Simulation summary

Crystal & Space group & Case & Theory & Remark & Result \\
\hline
Pt$_2$ZnGe$_2$ & - & (11-20) film, thickness t ≈ 9 Å (ordered-cell indices), Ag substitution at the outermost Pt sites & r2SCAN & - & work function φ 4.35 eV \\
Ca$_2$RhPt$_3$ & R$\bar{3}$m & neutral H$_{\mathrm{i}}$, 24-atom supercell, referenced to the pure elements & PET-MAD-S 1.6 (machine-learned potential) & - & defect formation energy 0.03 eV \\
IrSn$_2$ & Fm$\bar{3}$m & Na$_{\mathrm{Ir}}$, 1-in-8 replacement & HSE06 & - & mean density of states in a window of roughly ±0.4 eV centred on E$_F$ 0.278 states/eV per atom \\
V5W4Ru & - & (101) film, about 9 Å thick ({510} on the underlying cubic axes), with Ta for the outermost V & MS-PBEl & - & mean density of states in a window of roughly ±0.2 eV centred on E$_F$ 0.861 states/eV per atom \\
TaPt2SSe5 & P3m1 & - & mTASK & - & mean density of states in a window of roughly ±0.4 eV centred on E$_F$ 0.189 states/eV per atom \\
Ta$_2$CS$_2$ & - & sheet & HSE06 & - & mean density of states in a window of roughly ±0.4 eV centred on E$_F$ 0.221 states/eV per atom \\
CaFeIrP2 & I-4m2 & - & LAK & - & mean density of states in a window of roughly ±0.4 eV centred on E$_F$ 0.311 states/eV per atom \\
Sr$_2$Ru$_2$O$_7$ & I4$_1$/amd & - & r2SCAN & - & mean density of states in a window of roughly ±0.4 eV centred on E$_F$ 0.374 states/eV per atom; spin polarization near the Fermi level -45.68 %; largest atomic spin magnetic moment 1.716 μ_B \\
Co4PdNi & P-6m2 & (11-20) surface, 7.6 Å film & BEEF-vdW & doubtful: it includes the strain energy of another functional's geometry & E$_{surf}$ 2.06 J/m² \\
(11$\bar{2}$0)-oriented TaMo$_2$CN$_2$ surface & P$\bar{6}$m2 & 7.2-Å-thick slab & PBEsol & - & work function φ 4.51 eV \\
(10$\bar{1}$1)-oriented IrRh$_2$In$_4$ surface & R$\bar{3}$m & 3.8-Å-thick slab & r2SCAN & - & ⟨d$_{NN}$⟩ 2.585 Å; z$_{max}$ − z$_{min}$ of the slab's atomic positions 3.133 Å; separation of the closest pair of atoms 2.530 Å \\
Ge$_3$As$_2$Sb & C2/m & - & rev-vdW-DF2 & - & volume 25.1 Å³ per atom \\
SnSi$_2$Ge$_3$ & P$\bar{4}$m2 & neutral v$_{\mathrm{Ge}}$ (site 4 of 4), 24-atom supercell, referenced to the pure elements & SevenNet-l3i5 (machine-learned potential) & - & defect formation energy 0.75 eV \\
(10$\bar{1}$1)-oriented CoNi$_2$Al$_2$ surface & R$\bar{3}$m & 9.1-Å-thick slab & PBEsol & - & net magnetization 0.05 μB/atom \\
CdZnTe$_2$ & P3m1 & - & r2SCAN & - & Hill shear modulus 18.24 GPa; E$_{VRH}$ 48.07 GPa; elastic constant C$_{11}$ 67.64 GPa; elastic constant C$_{12}$ 32.82 GPa; elastic constant C$_{13}$ 26.88 GPa; elastic constant C$_{33}$ 87.99 GPa \\
ScHfN2 & P4/mmm & (110) surface, 4.5 Å film & r2SCAN & - & E$_{surf}$ 1.66 J/m² \\